Calculations on Na2Ga2OSe3 (space group C2) (uniaxially strained by +1% along [010]) with r2SCAN yield a cell parameter a of 10.36 Å, a lattice parameter b of 6.449 Å, a length of lattice vector c of 6.161 Å, a mass density of 4.074 g/cc, a mean distance to the closest neighbouring atom of 2.202 Å and a d_min(Se–first shell) of 2.396 Å. With HSE06, we obtain for TaZn3 (space group P-6m2) (in the unit cell of TaAu3) a calculated E_gap of 0.00 eV. With PET-OMAD-S (machine-learned potential), we obtain for Mo3GaC2 (space group P63/mmc) an atomic volume of 12.0 Å³/atom. Calculations on Hf3TaAl2C2 (space group P3m1) with PBEsol yield a room-temperature resistivity of 23.5 μΩ cm. With r2SCAN, we obtain for Zn5S4Te (space group R3m) (at a pressure of 3 GPa) an atomic volume of 20.4 Å³/atom. With PET-OMat-S (machine-learned potential), we obtain for LiYAl4 (space group P-3m1) an elastic stiffness constant C44 of 26.39 GPa, a VRH Poisson's ratio of 0.257, a longitudinal sound velocity vl (polycrystalline) of 6.241 km/s, a shear sound speed (polycrystalline) of 3.570 km/s and a θD from elastic constants of 439.1 K. Calculations on MoSi5C6 (space group P3m1) with LDA yield an E_form of -0.07 eV per atom. With r2SCAN, we obtain for MgO (uniaxially strained by -2% along [001]) a strain energy of 3.409 meV/atom and a σ_uniaxial (tensile > 0) of -6.275 GPa. With PBEsol, we obtain for In3AlGa3SbAs6 (space group Cm) a K0 of 59 GPa. Calculations on MnFeAl2 (space group P4/mmm) with r2SCAN+SOC yield an average DOS within approximately ±0.2 eV of the Fermi level of 0.569 states/eV per atom, a largest atomic spin magnetic moment of 2.684 Bohr magnetons and a maximum absolute local orbital moment of 0.023 Bohr magnetons. Calculations on vacancy-ordered double perovskite Cs2TeCl6 with PBEsol yield a VRH Poisson's ratio of 0.265, a longitudinal sound velocity vl (polycrystalline) of 2.332 km/s, a shear sound speed (polycrystalline) of 1.319 km/s and a θD from elastic constants of 138.3 K. With PET-OMat-S (machine-learned potential), we obtain for Sc2ZrIn (space group Pmm2) an E_form of -0.20 eV per atom. Calculations on MoHgInF6 (space group P312) (on the lattice of MoZnInF6) with PET-OMat-S (machine-learned potential) yield a min. optical phonon freq. at Γ (imag. as negative) of -25.64 1/cm. With rVV10, we obtain for Zr4Te3Se5 (space group Cm) a K0 of 31 GPa. Calculations on In3AlAs3P (space group R3m) with HSE06 yield a calculated direct band gap of 0.952 eV. With LDA, we obtain for TiSSe (space group Pnma) an atomic volume of 19.0 Å³/atom.